Simulation summary

| Crystal | Space group | Case | Functional | Remark | Result |
|---|---|---|---|---|---|
| gaseous SnH2(OMe2) | - | name: (dimethyl ether)dihydridotin | binary-encounter-Bethe (BEB) theory on Hartree-Fock orbitals with an ωB97M-V threshold | not checked against measurements | 8 eV total electron ionisation (EI) cross-section 0.0541 Å²; 10 eV total electron ionisation (EI) cross-section 0.903 Å²; 12 eV total electron ionisation (EI) cross-section 1.91 Å²; 15 eV total electron ionisation (EI) cross-section 3.37 Å²; 20 eV total electron ionisation (EI) cross-section 5.95 Å²; 30 eV total electron ionisation (EI) cross-section 9.56 Å² |
| gas-phase dissociative ionization e⁻ + Al(dmae) → Al⁺ + dmae + 2 e⁻ | - | dmae: 2-dimethylaminoethoxo | B2GP-PLYP-D3(BJ)//ωB97X-D3(BJ) | not checked against measurements | thermodynamic threshold energy at 0 K 11.26 eV |
| β-Ga2O3 | No. 12 | substitutional tungsten on the gallium site, on the 4i site with 6 O neighbours at a mean 2.00 Å | r²SCAN | the spin is unsure | W site-projected magnetic moment inside the PAW augmentation sphere, defect charge 0 2.55 μB |
| RuH2(PF3)(a) → RuH(PF3)(a) + H(a) on the (110) face of CsCl-prototype RuSi terminated by both Ru and Si | - | - | harmonic transition-state theory on RPBE//rev-vdW-DF2 | - | log10 kf(200 °C) in s⁻¹ 7.3; log10 kf(300 °C) in s⁻¹ 8.3; log10 kf(400 °C) in s⁻¹ 9.0; log10(k_rev/s⁻¹) at 300 °C, per site at unit coverages 10.0 |